DFT results

- Tl2Ag2SiS4 (C2/c): r2SCAN+rVV10 calculated band gap 2.13 eV
- CePt$_{4}$Al$_{4}$ (I4/mmm), compare: elements: DFT-PBE volume in PBE 17.38 Å³ per atom, formation energy in PBE -1.008 eV per atom, largest moment on an atom in PBE 0.00 μB
- SrCaPb (P-62m), without spin polarization: DFT-r2SCAN formation energy -0.73 eV per atom
- GaPO$_{4}$ (gallium phosphate) (I-4): r2SCAN0 net magnetic moment 0.00 μB per atom